First-principles data

Within RPBE, the (100) Rh₂Sb surface (Pnma) is found to have a ΔE_ads(CO) at the RPBE level of -1.87 eV.